First-principles data

Formula, Case, Functional, Remark, Result
gaseous AlH(NMe2)2, name: bis(dimethylamido)hydridoaluminium, B2GP-PLYP-D3(BJ)//ωB97X-D3(BJ), not checked against measurements, adiabatic ionization potential 7.71 eV
gaseous NbCl4(OH2), name: aquatetrachloroniobium, ωB97M-V//ωB97X-D3(BJ), not checked against measurements, adiabatic ionization potential 7.63 eV
gaseous TiCl3(NMe3), name: trichloro(trimethylamine)titanium, ωB97M-V//ωB97X-D3(BJ), not checked against measurements, adiabatic ionization potential 7.25 eV
gaseous SiCl3CH2SiCl2, -, ωB97M-V//ωB97X-D3(BJ), not checked against measurements, AIE (cation rearranges) 6.57 eV